Calculated properties

With LAK on r2SCAN geometries, we obtain for an O atom (bonded to 1 In and 2 Ga at 1.89 to 2.22 Å) in a-In–Ga–Zn–O with cation ratio In:Ga:Zn = 1:4:1 (defect-free, quenched sample 2) (remark: such values missed their lab check; a learned potential made the glass) a quadrupole coupling C_Q of ¹⁷O of 4.65 MHz.

Calculations on a single Ir adatom on chlorinated monoclinic HfO2(-111), with 2.3 terminal Cl and 6.9 bridging Cl per nm² (including any reaction with the surface) with PBEsol (remark: the same calculation in r2SCAN+rVV10 missed its lab check; it reacts with the surface, and a lower structure may well be missing) yield a binding energy against the free atom (positive if bound) of 4.93 eV.

With r2SCAN, we obtain for an O atom (of a hydroxyl; neighbours Zn at 2.15 Å (which has 3 O), In at 2.18 Å (6 O), In at 2.37 Å (5 O); H at 0.977 Å; 0.98 Å from the defect) at interstitial H (charge -1; as a hydroxyl; nearest metals Ga at 2.4 Å, In at 2.5 Å, Zn at 2.5 Å, In at 2.8 Å and In at 2.8 Å) in amorphous InGaZnO4 (cooled at 270 K/ps) (remark: not checked against measurements; a learned potential made the glass; metals trap two of the electrons, and in HSE06 such forms are almost never as stable as charge +1; includes a lasting rearrangement of the glass; without the cell's charged background, about 0.2 eV higher per unit of positive charge; with the core hole its sign may differ) an initial-state O 1s binding-energy shift (relative to its element's mean in the defect-free film) of 0.59 eV and an initial-state O 1s binding-energy shift (relative to the same atom without the defect) of 0.68 eV.

Calculations on the aqueous conversion of [Ti(C2O4)2(OH)2]²⁻ (distorted octahedral, singlet, ligand bound by 4 carboxyl O) to [TiO(C2O4)2]²⁻ (square pyramidal, singlet, ligand bound by 4 carboxyl O) (balanced by liquid water; ligand, in any protonation state: oxalate) with ωB97M-V/SMD//B3LYP-D4 with no outer waters (remark: not checked against measurements) yield a standard Gibbs energy change at 25 °C of 13.2 kJ/mol.